Calculations on the (001) surface of TaMo in Pmmm (11.4 Å film) with LDA yield a work function of 4.61 eV.

Calculations on the (100) surface of Cs2NbCl4I2 in I4/mmm (3.9 Å film) with r2SCAN yield a work function of 4.17 eV.

With PBEsol, we obtain for the (110) surface of CrAl in Imma (6.1 Å film) (remark: doubtful) a work function of 4.23 eV.

Calculations on the (10-10) surface of Ti5Co in P63/mmc (4.7 Å film) with PBEsol yield a work function of 3.90 eV.

Calculations on the (110) surface of Zr4CN3 in P4/mmm (6.9 Å film) with MVS yield a work function of 2.30 eV.

With r2SCAN+SOC, we obtain for the (10-11) surface of RuPt in R-3m (9.3 Å film) a work function of 5.29 eV.

Calculations on a film with its surfaces parallel to the (001) planes of ScGe (about 10 Å thick, with Y for the outermost Sc) with r2SCAN-L yield a work function of 2.72 eV.

Calculations on the (100) surface of BaCoAuP in P4/nmm (7.6 Å film) with BEEF-vdW yield a work function of 3.48 eV.

Calculations on a film with its surfaces parallel to the (010) planes of CaIr2B2 (about 9 Å thick, with Mg for the outermost Ca) with HSE06 yield a work function of 5.04 eV.

With MS-B86bl, we obtain for the (100) surface of BaNi3P2 in C2/m (19.8 Å film) a work function of 3.07 eV.

With HSE06, we obtain for the (11-20) surface of WMo2Ru3 in P-6m2 (8.2 Å film) a work function of 4.18 eV.

With HSE06, we obtain for the (110) surface of TiPt2Cu in P4/mmm (4.6 Å film) a work function of 4.63 eV.

Calculations on the (001) surface of IrAl3 in Cmcm (12.7 Å film) with PBEsol yield a work function of 4.28 eV.

With HSE06, we obtain for the (10-10) surface of Ca2Cu3Ga in P63/mmc (9.2 Å film) a work function of 2.42 eV.

Calculations on the (101) surface of Nb5Te4 in I4/m (13.7 Å film) with PBEsol yield a work function of 3.92 eV.

With vdW-DF-cx, we obtain for a free-standing 2D crystal of HgIrCl6 in C2 (2 layers) (remark: doubtful) a work function of 6.76 eV.

With PBEsol, we obtain for a v_P⁰ center in a sheet of AsP (32-atom cell) (remark: doubtful: a missing or small moment may come from starting with too little spin, or none) a work function of 5.31 eV.

With HSE06, we obtain for the (010) surface of Y3Zn2Si4 in C2/m (8.1 Å film) a work function of 4.02 eV.

Calculations on the (100) surface of YbNi2B2C in I4/mmm (6.9 Å film) with r2SCAN yield a work function of 4.00 eV.

With r2SCAN, we obtain for a film with its surfaces parallel to the (11-20) planes of Ba2AuCu (about 9 Å thick, with Hg for the outermost Au) a work function of 2.61 eV.

With PBEsol, we obtain for the (110) surface of HfNbIn in I4mm (7.5 Å film) a work function of 4.45 eV.

Calculations on the (100) surface of Fe2PtNi in I-4m2 (3.7 Å film) with HSE06 (remark: doubtful) yield a work function of 4.10 eV.

With r2SCAN, we obtain for the (010) surface of WPt5 in Cmmm (17.6 Å film) a work function of 5.08 eV.

With vdW-DF2, we obtain for the (110) surface of HfTiCoIn in P4mm (8.4 Å film) a work function of 4.38 eV.

With PBEsol, we obtain for the (001) surface of BaAuGa2 in Cmcm (3.6 Å film) a work function of 3.63 eV.

Calculations on the (010) surface of PtNiGe2 in P21/m (7.2 Å film) with r2SCAN yield a work function of 4.77 eV.

With r2SCAN, we obtain for the (100) surface of LaCu2GaSn in P4/nmm (6.6 Å film) (remark: doubtful: the cells may differ in a second way, such as a distortion that only some of them made, so their differences needn't come from the stated change) a work function of 3.84 eV.

Calculations on the (110) surface of Ir4Zn5 in I4/mmm (11.2 Å film) with HSE06 yield a work function of 5.01 eV.

With r2SCAN, we obtain for the (100) surface of BaCoO3 in Cmcm (8.5 Å film) a work function of 4.78 eV.

With r2SCAN+SOC, we obtain for the (010) surface of La3Pd2Sn4 in C2/m (7.0 Å film) a work function of 3.68 eV.

Calculations on Br substituting for S (site 3 of 3) in a sheet of In2S3 (1 in 12) with vdW-DF2 (remark: doubtful) yield a work function of 4.76 eV.

Calculations on the (11-20) surface of PtBi2Se in R-3m (5.9 Å film) with TM yield a work function of 4.41 eV.